First-principles data

DFT-PBEsol run on HfTi2GeO8 in Pmm2, Bi substituting for Ge, 1 in 4 finished: total spin magnetic moment of the cell = 1 Bohr magnetons, largest single-site spin moment (m_max) = 0.135 Bohr magnetons
DFT-PBEsol run on CoNiCuSi in #216, neutral Ni-on-Cu antisite defect, 32-atom cell (remark: doubtful) finished: total spin magnetic moment of the cell = 0.000 Bohr magnetons
DFT (r2SCAN) run on GaAl2As3 in #186, Ge atom occupying an As lattice site (next to 4 Al), 1 in 24 (remark: doubtful: the moment doesn't fit the electron count, so bands are partly filled on this k-mesh) finished: total spin magnetic moment of the cell = 0.556 Bohr magnetons, largest single-site spin moment (m_max) = 0.116 Bohr magnetons
DFT (r2SCAN) run on ordered AlP0.6As0.4 in #5, neutral P vacancy (site 1 of 2), 30-atom cell finished: total spin magnetic moment of the cell = 1 Bohr magnetons, largest single-site spin moment (m_max) = 0.080 Bohr magnetons
AM05 run on okayamalite (Ca2B2SiO7), Bi atom occupying a Ca lattice site, 1 in 8 finished: total spin magnetic moment of the cell = 0.999 Bohr magnetons, largest single-site spin moment (m_max) = 0.397 Bohr magnetons
DFT-PBEsol run on chalcopyrite CdSiAs2 in I-42d, Au substituting for Cd, 1 in 10 (remark: doubtful) finished: total spin magnetic moment of the cell = 0.294 Bohr magnetons, largest single-site spin moment (m_max) = 0.039 Bohr magnetons
r2SCAN+rVV10 run on Sn2As2Te5 in #164, Cl atom occupying a Te lattice site (next to 3 As and 3 Sn), 1 in 20 (remark: doubtful: the moment doesn't fit the electron count, so bands are partly filled on this k-mesh) finished: total spin magnetic moment of the cell = 0.703 Bohr magnetons, largest single-site spin moment (m_max) = 0.076 Bohr magnetons
DFT-PBEsol run on orthorhombic barium titanium oxide, Ir atom occupying a Ti lattice site, 1 in 6 finished: total spin magnetic moment of the cell = 1 Bohr magnetons, largest single-site spin moment (m_max) = 0.446 Bohr magnetons
DFT (r2SCAN) run on Co5Ni3Cu2 in #6, neutral Ni vacancy (next to 4 Co, 2 Cu and 6 Ni), 40-atom cell (remark: doubtful) finished: total spin magnetic moment of the cell = 45.03 Bohr magnetons
rVV10 run on ordered VW0.5Mo0.5Te4 in #156, neutral vanadium vacancy (site 1 of 2), 48-atom cell (remark: doubtful: the moment doesn't fit the electron count, so bands are partly filled on this k-mesh) finished: total spin magnetic moment of the cell = 4.853 Bohr magnetons, largest single-site spin moment (m_max) = 1.046 Bohr magnetons
DFT (LDA) run on Na5H4F in #166, neutral Na interstitial, 30-atom cell (remark: doubtful) finished: total spin magnetic moment of the cell = 0.000 Bohr magnetons, largest single-site spin moment (m_max) = 0.000 Bohr magnetons
r2SCAN+D3(BJ) run on wolframite-type scandium orthotantalate, Se atom occupying a Sc lattice site, 1 in 4 finished: total spin magnetic moment of the cell = 1 Bohr magnetons
DFT-PBEsol run on zinc telluride, Hf atom occupying a Zn lattice site, 12.5% Hf (remark: doubtful: the moment doesn't fit the electron count, so bands are partly filled on this k-mesh) finished: total spin magnetic moment of the cell = 1.157 Bohr magnetons, largest single-site spin moment (m_max) = 0.502 Bohr magnetons
DFT-PBEsol run on Al7P2As3Sb2 in R3m, neutral Al vacancy (site 4 of 7), 56-atom cell (remark: doubtful: the moment doesn't fit the electron count, so bands are partly filled on this k-mesh) finished: total spin magnetic moment of the cell = 0.691 Bohr magnetons, largest single-site spin moment (m_max) = 0.142 Bohr magnetons
TASK run on Fr2LiInCl6 in Fm-3m, Zn substituting for In, 1 in 4 finished: total spin magnetic moment of the cell = 0.995 Bohr magnetons, largest single-site spin moment (m_max) = 0.107 Bohr magnetons
r2SCAN+rVV10 run on MnCl2Br2 in #2, neutral Cl vacancy, 30-atom cell finished: total spin magnetic moment of the cell = 19 Bohr magnetons, largest single-site spin moment (m_max) = 3.802 Bohr magnetons
DFT-PBEsol run on Ga4Al4NP7 in #1, Cd atom occupying a Ga lattice site (site 1 of 4), 1 in 8 (remark: doubtful: it relaxed to a cell whose proportions differ from the given one's by over 8%) finished: total spin magnetic moment of the cell = 0.554 Bohr magnetons, largest single-site spin moment (m_max) = 0.106 Bohr magnetons
LAK run on ordered Hf0.75Ti0.25O2 in #215, P atom occupying an O lattice site (3-fold site), 1 in 16 finished: total spin magnetic moment of the cell = 1 Bohr magnetons, largest single-site spin moment (m_max) = 0.306 Bohr magnetons
hybrid DFT (HSE06) run on Hf2TiVO8 in #47, neutral O vacancy (next to 2 Hf and 1 V), 36-atom cell finished: total spin magnetic moment of the cell = 5 Bohr magnetons, largest single-site spin moment (m_max) = 1.551 Bohr magnetons
AM05 run on linzhiite (iron disilicide), Zr atom occupying a Fe lattice site, 1 in 8 (remark: doubtful: the smearing may have much effect on the result) finished: total spin magnetic moment of the cell = 0.000 Bohr magnetons, largest single-site spin moment (m_max) = 0.001 Bohr magnetons
SCAN+rVV10 run on triclinic La2W2O9, Gd atom occupying a La lattice site (site 1 of 2), 1 in 4 finished: total spin magnetic moment of the cell = 7 Bohr magnetons, largest single-site spin moment (m_max) = 6.825 Bohr magnetons
LDA+U run on CsFeS2O8 in #147, N atom occupying an O lattice site (2-fold site), 4.17% N (remark: not the ground state) finished: total spin magnetic moment of the cell = 14 Bohr magnetons, largest single-site spin moment (m_max) = 4.380 Bohr magnetons
DFT (r2SCAN) run on Hf4CrN5 in #166, neutral Cr vacancy, 40-atom cell (remark: doubtful) finished: total spin magnetic moment of the cell = 7.043 Bohr magnetons
rMS-RPBEl run on NaNiAsO4 in #2, neutral O interstitial, 42-atom cell finished: total spin magnetic moment of the cell = 12 Bohr magnetons, largest single-site spin moment (m_max) = 1.672 Bohr magnetons